DFT results

With DFT-LDA, we obtain for Hf2Ni3CuAl2 (P3m1) an average DOS within approximately ±0.2 eV of the Fermi level of 0.486 states/eV per atom.
Calculations on the (100) surface of CaTi2Ga4 (I4/mmm) (6.8 Å film) with HSE yield an average DOS within approximately ±0.2 eV of the Fermi level of 0.564 states/eV per atom.
Calculations on the (10-11) face of Ba2N (R-3m) (13.4 Å film) with r²SCAN yield an average DOS within approximately ±0.2 eV of the Fermi level of 0.457 states/eV per atom.
Calculations on the (10-10) surface of Y3RhIn2Al3 (P-62m) (6.2 Å film) with optB88-vdW (remark: doubtful) yield an average DOS within approximately ±0.2 eV of the Fermi level of 1.008 states/eV per atom.
Calculations on the (0001) surface of HfGe2 (P6222) (7.0 Å film) with r²SCAN (remark: doubtful) yield an average DOS within approximately ±0.2 eV of the Fermi level of 0.618 states/eV per atom.
With DFT-LDA, we obtain for Sc4InAl (P-6m2) an average DOS within approximately ±0.2 eV of the Fermi level of 1.406 states/eV per atom.
With GGA-PBEsol, we obtain for the (001) face of Ta5Ru6Cu (Immm) (13.1 Å film) (remark: doubtful) an average DOS within approximately ±0.2 eV of the Fermi level of 0.653 states/eV per atom.
With PBEsol+SOC, we obtain for the (100) face of Pt4Ni3Sn (I4/mmm) (3.9 Å film) an average DOS within approximately ±0.2 eV of the Fermi level of 1.455 states/eV per atom, a highest spin moment of any atom of 0.658 Bohr magnetons and a maximum magnitude of the site-projected orbital moment of 0.068 Bohr magnetons.
With vdW-DF-cx, we obtain for the (10-10) face of MgAu4CuAl2 (R-3m) (3.9 Å film) an average DOS within approximately ±0.2 eV of the Fermi level of 0.300 states/eV per atom.
With GGA-PBEsol, we obtain for the (11-20) face of Co2NiAl4 (R3m) (5.4 Å film) an average DOS within approximately ±0.2 eV of the Fermi level of 0.815 states/eV per atom, an electron spin polarization in an energy window around EF of -28.93 % and a highest spin moment of any atom of 0.992 Bohr magnetons.
Calculations on the (001) face of CaNiGa4 (Pmma) (13.6 Å film) with r²SCAN yield an average DOS within approximately ±0.2 eV of the Fermi level of 0.281 states/eV per atom.
Calculations on a two-dimensional crystal of MnCoSe2 (P-4m2) (1 layer) with r2SCAN+rVV10 yield an average DOS within approximately ±0.2 eV of the Fermi level of 0.760 states/eV per atom, an electron spin polarization in an energy window around EF of -8.52 % and a highest spin moment of any atom of 3.759 Bohr magnetons.